- Mo2CAl [P-6m2]: r2SCAN θ$_D$ from elastic constants 577.7 K
- half-Heusler NiTiGe [F$\bar{4}$3m]: LDA frequency of the lowest Γ-point optical mode (negative values denote imaginary frequencies) 253.7 cm-1